Within HSE06, tantalum-site niobium (site 5 of 5) in Ta5C2N3 in Cm (sublattice concentration 1/15) is found to have a density of electronic states g(E) within roughly 0.4 eV on either side of the Fermi level of 0.379 states/eV per atom.
Within r2SCAN, CaAu10Ag2 in P-1 (remark: doubtful) is found to have a density of electronic states g(E) within roughly 0.4 eV on either side of the Fermi level of 0.238 states/eV per atom.
Gold-site silver (6-fold site) in Au7CuIn2Sb2 in Fmmm (sublattice concentration 1/14) was studied in LDA, where its density of electronic states g(E) within roughly 0.4 eV on either side of the Fermi level equals 0.381 states/eV per atom.
Within PBEsol, a neutral sulfur-on-selenium antisite defect (site 2 of 2) in Cd7S4Se2Te in R3m (42-atom simulation cell, with respect to the elemental phases) is found to have an E_form of -0.16 eV.
Within PET-OMat-S (machine-learned potential), a (100)-oriented surface of Ba2HfS2Se2 in I4/mmm (4.9 Å thick layer) is found to have an E_surf of 0.35 J m⁻².
Within HSE06, a (100)-oriented surface of Sr4Sb2N in I4/mmm (10.0 Å thick layer) is found to have a calculated E_gap of 0.00 eV.
Within r2SCAN, Ti3Ir2Ge3 in P-62m (remark: doubtful: the average over energy may be far from the value at the Fermi level itself, and can even change the other way) is found to have a density of electronic states g(E) within roughly 0.4 eV on either side of the Fermi level of 0.579 states/eV per atom.
Within r2SCAN+rVV10, a neutral vacant iron site (14-fold site) in Fe6Al2B in P-62m (27-atom supercell) is found to have a density of electronic states g(E) within roughly 0.4 eV on either side of the Fermi level of 0.478 states/eV per atom, a spin polarization around the Fermi energy of -48.23 %, a total spin moment ms of the cell of 41.35 μB and a maximum atom-resolved spin moment of 2.713 μB.
Sr2SbBr in I41/amd was studied in GLLB-SC (remark: doubtful), where its electron effective mass m* equals 0.44 m_0.
A neutral vacant aluminum site (site 2 of 4) in Sc3HfAl8 in Cm (36-atom simulation cell, with respect to the elemental phases) was studied in PET-OMAD-S (machine-learned potential), where its E_form equals 1.72 eV.
ordered InAs0.2Sb0.8 in R-3m was studied in r2SCAN (remark: doubtful: it includes the strain energy of another functional's geometry), where its formation energy from the elements equals -0.06 eV atom⁻¹.
Within WC, iron-site molybdenum in τ4-FeAl3Si2 in Pbcn (sublattice concentration 1/4) (remark: doubtful: it includes the strain energy of another functional's geometry) is found to have a ΔE_sub of 1.40 eV.
Within r2SCAN, silicon-site bismuth (site 8 of 8) in Si4CGe3 in Pmm2 (doped with 6.25% bismuth) is found to have a density of electronic states g(E) within roughly 0.4 eV on either side of the Fermi level of 0.092 states/eV per atom.
Within HSE06, a (001)-oriented surface of barium tungsten oxide in P21/m (7.3 Å thick layer) is found to have a mean distance to the closest neighbouring atom of 1.973 Å, a distance between the top and bottom atomic planes of the slab of 5.165 Å and a shortest interatomic contact of 1.788 Å.
Within HSEsol, a (100)-oriented surface of VNi2Ga in I4/mmm (5.9 Å thick layer) is found to have a calculated E_gap of 0.00 eV.
Ga substituting for Hg (next to 4 Te) in Hg5SeTe4 in I-4 (1 in 15) was studied in PET-OMat-S (machine-learned potential), where its ΔE_sub equals -0.40 eV.